the reaction CH4* → CH3* + H* on Al/Co-terminated CoAl(110) precovered with 6.6 Al(CH3) per nm², 0.91 nm² cell by optB88-vdW//rev-vdW-DF2 (remark: the same calculation in rev-vdW-DF2 missed its lab check on clean surfaces' barriers; the barrier may be too high, as the path starts above the reactants' lowest state) => energy barrier for the surface reaction from the adsorbed initial state 1.46 eV, apparent activation barrier, referenced to the gas-phase reactant 1.32 eV, E_TS(covered) − E_TS(clean), both relative to the gas phase 0.76 eV
the reaction Si3H8* → SiH3SiHSiH3* + H* on Si-terminated CoSi2(111) precovered with 9.0 Cl per nm², 1.12 nm² cell by r2SCAN+rVV10//rev-vdW-DF2 (remark: the same calculation in rev-vdW-DF2 missed its lab check on clean surfaces' barriers; the surface itself rearranges; the layer rearranges into a higher form than its reference, and a lower one may exist; may include a further rebuilding of the surface) => energy barrier for the surface reaction from the adsorbed initial state 2.32 eV, E_a of the reverse step, with the products adsorbed apart as the reference 1.68 eV, apparent activation barrier, referenced to the gas-phase reactant 1.95 eV
reaction Rh(C2H4)2(acac)* → Rh(CH3C(O)CHC(CH2)O)(C2H4)2* + H* on Rh(111) precovered with 1.3 acac per nm², 1.57 nm² cell, acac: acetylacetonate by r2SCAN+rVV10//rev-vdW-DF2 (remark: the same calculation in rev-vdW-DF2 missed its lab check on clean surfaces' barriers; the slab's lower magnetic state isn't used) => energy barrier for the surface reaction from the adsorbed initial state 0.49 eV, E_TS(covered) − E_TS(clean), both relative to the gas phase 0.26 eV
the reaction RhCl2* → RhCl* + Cl* on Al/Rh-terminated RhAl(110) precovered with 7.9 CH per nm², 1.01 nm² cell by r2SCAN+rVV10//rev-vdW-DF2 (remark: the same calculation in rev-vdW-DF2 missed its lab check on clean surfaces' barriers; the surface itself rearranges; the barrier may be too high, as the path starts above the reactants' lowest state; the saddle has no imaginary mode on a rigid slab; the layer rearranges into a higher form than its reference, and a lower one may exist; the search may have missed a lower arrangement of the layer; the barrier may be too low, as DFT didn't follow the whole path) => energy barrier for the surface reaction from the adsorbed initial state 1.72 eV, E_a of the reverse step, with the products adsorbed apart as the reference 1.26 eV
CpRu(CO)2Et* → CpRu(CO)2(CHCH3)* + H* on Ru(0001) with 7.5 CO per nm² preadsorbed, cell cross-section 1.59 nm^2 by optB88-vdW//rev-vdW-DF2 (remark: the same calculation in rev-vdW-DF2 missed its lab check on clean surfaces' barriers) => energy barrier for the surface reaction from the adsorbed initial state 0.48 eV, apparent activation barrier, referenced to the gas-phase reactant -1.81 eV, E_TS(covered) − E_TS(clean), both relative to the gas phase 0.49 eV
reaction SiN(CH2CH(CH3)(O))(CH3)2* → dmap* + Si* on Ni(111), dmap: 1-dimethylamino-2-propoxide by r2SCAN+rVV10//rev-vdW-DF2 (remark: the same calculation in rev-vdW-DF2 missed its lab check) => energy barrier for the surface reaction from the adsorbed initial state 0.44 eV
SiH2Cl2* → SiH2Cl* + Cl*, Co/Si-terminated CoSi(100), 3.2 Me-amd nm⁻² precoverage, 1.56 nm² cell, Me-amd: N,N'-dimethylacetamidinate by r2SCAN+rVV10//rev-vdW-DF2 (remark: the same calculation in rev-vdW-DF2 missed its lab check on clean surfaces' barriers; it may split as it lands; the layer has a lower arrangement that the search missed; the slab's lower magnetic state isn't used) => energy barrier for the surface reaction from the adsorbed initial state 0.21 eV
CH3CHCHC* dissociation to CH2CHCHC* + H* at the (111) surface of platinum by RPBE//rev-vdW-DF2 (remark: the barrier may be too low, as DFT didn't follow the whole path) => energy barrier for the surface reaction from the adsorbed initial state 0.73 eV
reaction HCl* → Cl* + H* on Si-terminated NiSi2(111) precovered with 10.4 Si per nm², cell cross-section 1.15 nm^2 by optB88-vdW//rev-vdW-DF2 (remark: the same calculation in rev-vdW-DF2 missed its lab check on clean surfaces' barriers) => energy barrier for the surface reaction from the adsorbed initial state 0.06 eV, E_a of the reverse step, with the products adsorbed apart as the reference 1.72 eV, apparent activation barrier, referenced to the gas-phase reactant -0.39 eV, E_TS(covered) − E_TS(clean), both relative to the gas phase -0.41 eV
reaction Ru(Me-amd)2(CO)2* → Ru(CH3NC(CH3)NCH2)(Me-amd)(CO)2* + H* on Al-terminated RuAl(100) precovered with 2.5 CH3 per nm², 1.61 nm² cell, Me-amd: N,N'-dimethylacetamidinate by r2SCAN+rVV10//rev-vdW-DF2 (remark: the same calculation in rev-vdW-DF2 missed its lab check on clean surfaces' barriers; the barrier may be far too high, as the path may not begin at the reactant's lowest pose) => energy barrier for the surface reaction from the adsorbed initial state 1.75 eV
surface reaction HCOOH(ads) → COOH(ads) + H(ads) on Ir(111) precovered with 1.9 ethylcyclopentadienyl groups per nm², cell cross-section 1.61 nm^2 by RPBE//rev-vdW-DF2 => energy barrier for the surface reaction from the adsorbed initial state 1.06 eV, E_a of the reverse step, with the products adsorbed apart as the reference 1.80 eV
dissociation of adsorbed N2O into adsorbed NO and N on Cl-precovered Mo(110) (8.9 Cl atoms per nm²), cell cross-section 1.12 nm^2 by rev-vdW-DF2 (remark: this method missed its lab check on clean surfaces' barriers; the layer rearranges into a higher form than its reference, and a lower one may exist; an adsorbed state may be short-lived) => energy barrier for the surface reaction from the adsorbed initial state 0.45 eV
reaction HfCp(NH)Cl* → HfCp(NH)* + Cl* on Hf/N-terminated HfN(100) by optB88-vdW//rev-vdW-DF2 (remark: the same calculation in rev-vdW-DF2 missed its lab check) => energy barrier for the surface reaction from the adsorbed initial state 0.71 eV
dissociation of adsorbed CH3I to adsorbed CH3 and I on Sc/Si-terminated ScSi(010) (unit cell with c < a < b) by optB88-vdW//rev-vdW-DF2 (remark: the same calculation in rev-vdW-DF2 missed its lab check) => energy barrier for the surface reaction from the adsorbed initial state 0.07 eV, apparent activation barrier, referenced to the gas-phase reactant -0.89 eV
the reaction SiF2I* → SiFI* + F* on Si/Ti-terminated Ti5Si3(0001) by RPBE//rev-vdW-DF2 (remark: the program warned about an electronic state; the barrier may be too low, as DFT didn't follow the whole path) => energy barrier for the surface reaction from the adsorbed initial state 0.47 eV
decomposition of adsorbed Ta(NH)F5 to adsorbed Ta(NH)F4 and adsorbed F on the nitrogen-terminated (10-11) face of ε-TaN by rev-vdW-DF2 (remark: this method missed its lab check) => energy barrier for the surface reaction from the adsorbed initial state 0.08 eV
reaction SiH3CH3* → SiH2CH3* + H* on Si-terminated PtSi(011) (axes b < a < c) precovered with 4.4 PF3 per nm², cell cross-section 1.58 nm^2 by rev-vdW-DF2 (remark: this method missed its lab check on clean surfaces' barriers; the layer rearranges into a lower form than its reference; the layer has a lower arrangement that the search missed; counts from the reactant's rearranged layer; the search may have missed a lower arrangement of the layer) => energy barrier for the surface reaction from the adsorbed initial state 0.62 eV
H transfer from adsorbed CH3CH to the Si/Ti-terminated C54-TiSi2(131) surface (unit cell with a < b < c) to give CH3C* and H* by RPBE//rev-vdW-DF2 => energy barrier for the surface reaction from the adsorbed initial state 0.84 eV
surface step H2O* → OH* + H* on the Si-terminated (011) facet of MnP-structured RhSi (axis convention b < a < c) at 12.6 Si/nm² precoverage, cell cross-section 1.58 nm^2 by optB88-vdW//rev-vdW-DF2 (remark: the same calculation in rev-vdW-DF2 missed its lab check on clean surfaces' barriers; the surface itself rearranges; the layer rearranges into a higher form than its reference, and a lower one may exist; the search may have missed a lower arrangement of the layer) => energy barrier for the surface reaction from the adsorbed initial state 0.18 eV, E_a of the reverse step, with the products adsorbed apart as the reference 1.30 eV, apparent activation barrier, referenced to the gas-phase reactant -0.27 eV, E_TS(covered) − E_TS(clean), both relative to the gas phase 0.03 eV
the reaction Si2H6* → 2 SiH3* on Si-terminated IrSi(011) (axes b < a < c) precovered with 2.5 CH2CHCH2 per nm², 1.57 nm² cell by rev-vdW-DF2 (remark: this method missed its lab check on clean surfaces' barriers; it may split as it lands; the path may rise further; only an estimate, as no saddle converged) => energy barrier for the surface reaction from the adsorbed initial state 0.24 eV
Si2Cl6* dissociation to SiCl2SiCl3* + Cl* on the (112) face of Si-terminated tetragonal MoSi2 carrying 1.8 C6H6 per nm², cell cross-section 1.65 nm^2 by optB88-vdW//rev-vdW-DF2 (remark: the same calculation in rev-vdW-DF2 missed its lab check on clean surfaces' barriers) => energy barrier for the surface reaction from the adsorbed initial state 0.65 eV, apparent activation barrier, referenced to the gas-phase reactant -0.33 eV
reaction Al(CH3CH(CH2)CH3)2(iPr-amd)* → Al(CH3CH(CH2)CH3)2* + iPr-amd* on Al/Cu-terminated θ-CuAl2(101), iPr-amd: N,N'-diisopropylacetamidinate by RPBE//rev-vdW-DF2 (remark: the surface itself rearranges; the reactant is unbound in this method, so this means little) => energy barrier for the surface reaction from the adsorbed initial state 0.31 eV
the reaction C2H6* → C2H5* + H* on Al-terminated NiAl(100) by RPBE//rev-vdW-DF2 => energy barrier for the surface reaction from the adsorbed initial state 1.18 eV, apparent activation barrier, referenced to the gas-phase reactant 1.27 eV
bond scission in WOCl4* giving WOCl3* + Cl* on Si-terminated tetragonal WSi2(112) after adsorption of an additional 14.5 Si atoms nm⁻², cell cross-section 1.24 nm^2 by rev-vdW-DF2 (remark: this method missed its lab check on clean surfaces' barriers; the surface itself rearranges; the layer rearranges into a lower form than its reference; the search may have missed a lower arrangement of the layer; the barrier may be too low, as DFT didn't follow the whole path) => energy barrier for the surface reaction from the adsorbed initial state 0.05 eV, E_a of the reverse step, with the products adsorbed apart as the reference 1.22 eV
the reaction AlCpI* → AlI* + (Cp)* on Al/Cu-terminated η2-CuAl(001) (axes b < c < a) by rev-vdW-DF2 (remark: this method missed its lab check; an adsorbate has partly split; the saddle has no imaginary mode on a rigid slab) => energy barrier for the surface reaction from the adsorbed initial state 0.21 eV
the reaction H2* → 2 H* on Si-terminated TaSi2(10-12) precovered with 15.7 H per nm², 1.53 nm² cell by RPBE//rev-vdW-DF2 (remark: the surface itself rearranges; the layer rearranges into a lower form than its reference; the layer has a lower arrangement that the search missed; counts from the reactant's rearranged layer; the search may have missed a lower arrangement of the layer; DFT didn't follow the whole path) => energy barrier for the surface reaction from the adsorbed initial state 1.16 eV
Si2H6* → SiH3SiH2* + H*, Ni/Si-terminated NiSi(111), 1.9 Me-amd nm⁻² precoverage, 1.54 nm² cell, Me-amd: N,N'-dimethylacetamidinate by optB88-vdW//rev-vdW-DF2 (remark: the same calculation in rev-vdW-DF2 missed its lab check on clean surfaces' barriers; an adsorbed state may be short-lived; the layer rearranges into a higher form than its reference, and a lower one may exist; the search may have missed a lower arrangement of the layer; getting through the layer probably has a higher barrier) => energy barrier for the surface reaction from the adsorbed initial state 0.45 eV
reaction Ti(N(CH3)2)2Cl2* → Ti(N(CH3)2)2Cl* + Cl* on Al-terminated γ-TiAl(110) precovered with 7.3 CH3 per nm², cell cross-section 1.37 nm^2 by r2SCAN+rVV10//rev-vdW-DF2 (remark: the same calculation in rev-vdW-DF2 missed its lab check on clean surfaces' barriers; the surface itself rearranges; the layer rearranges into a lower form than its reference; an adsorbed state may be short-lived; the barrier may be far too high, as the path may not begin at the reactant's lowest pose; counts from the reactant's rearranged layer; the slab's lower magnetic state isn't used) => energy barrier for the surface reaction from the adsorbed initial state 0.50 eV
reaction Sc(Me-amd)Cp2* → Sc(Me-amd)(Cp)* + (Cp)* on Al/Sc-terminated Al3Sc(111) precovered with 15.3 Al per nm², 2.03 nm² cell, Me-amd: N,N'-dimethylacetamidinate by optB88-vdW//rev-vdW-DF2 (remark: the same calculation in rev-vdW-DF2 missed its lab check on clean surfaces' barriers; the surface itself rearranges; the layer rearranges into a higher form than its reference, and a lower one may exist; the path may rise further; only an estimate, as no saddle converged) => energy barrier for the surface reaction from the adsorbed initial state 0.86 eV, apparent activation barrier, referenced to the gas-phase reactant -0.35 eV
the reaction SiCl4* → SiCl3* + Cl* on Ru/Si-terminated CsCl-type RuSi(110) precovered with 14.4 Si per nm², 0.97 nm² cell by optB88-vdW//rev-vdW-DF2 (remark: the same calculation in rev-vdW-DF2 missed its lab check on clean surfaces' barriers; DFT didn't follow the whole path) => energy barrier for the surface reaction from the adsorbed initial state 0.82 eV, apparent activation barrier, referenced to the gas-phase reactant 0.28 eV
SiHF3* dissociation to SiF3* + H* over Si-terminated HfSi(210) (lattice constants b < c < a) by optB88-vdW//rev-vdW-DF2 (remark: the same calculation in rev-vdW-DF2 missed its lab check) => energy barrier for the surface reaction from the adsorbed initial state 0.14 eV, apparent activation barrier, referenced to the gas-phase reactant -0.89 eV
reaction ZrCp2Cl2* → Zr(cyclo[CCHCHCHCH])CpCl2* + H* on Si-terminated ZrSi2(021) (axes c < a < b) by rev-vdW-DF2 (remark: this method missed its lab check; the barrier may be far too high, as the path may not begin at the reactant's lowest pose) => energy barrier for the surface reaction from the adsorbed initial state 1.11 eV, apparent activation barrier, referenced to the gas-phase reactant 0.01 eV